DFT results

r2SCAN+D3(BJ) gives HfZrO4 (space group Pmn21) (remark: doubtful: it includes the strain energy of another functional's geometry) an enthalpy of mixing ΔH_mix from the Pnma end members HfO2 and ZrO2 of 0.509 meV/atom.